Formula & Space group & System & Functional & Remark & EA [eV] \\
\hline
HfSn2PtSe8 & - & sheet & HSE06 & - & 4.67 \\
orthorhombic BaMnF$_4$ & Cmc2$_1$, orthorhombic & (010)-oriented surface, 22.6 Å film & LDA+U & not the ground state & 2.03 \\
orthorhombic RbNa$_2$AuO$_2$ & Pnnm, orthorhombic & (001)-oriented surface, 10.1 Å film & HISS+SOC & - & 1.69 \\
monoclinic CsRb$_2$LaF$_6$ & C2/m, monoclinic & (010)-oriented surface, 14.0 Å film & r²SCAN & - & 1.17 \\
Mo$_2$SSe$_3$ & - & nanosheet & OFR2 & doubtful & 4.15 \\
Co$_2$TeO$_3$Cl$_2$ & - & substitutional N impurity at the O site (site 2 of 2) in a sheet, 1 in 12 & r²SCAN & - & 6.18 \\
Pb6Se5 & C2/m & (010) surface, 12.6 Å film & r²SCAN & - & 4.02 \\
HfSnPtS6 & P312 & sheet, 4 layers & LDA & - & 5.34 \\
monoclinic Zn$_2$Ge$_3$O$_8$ & C2/m, monoclinic & (100)-oriented surface, 9.6 Å film & r²SCAN & - & 3.36 \\
CaPbO3 & Pnma & (001) surface, 8.5 Å film & PBEsol & - & 5.36 \\
trigonal ScAgSe$_2$ & P-3m1, trigonal & (10-10)-oriented surface, 16.7 Å film & HSE06 & - & 4.21 \\
monoclinic GaAlP$_2$ & P2/m, monoclinic & (001)-oriented surface, 6.5 Å film & HSE06 & - & 2.93 \\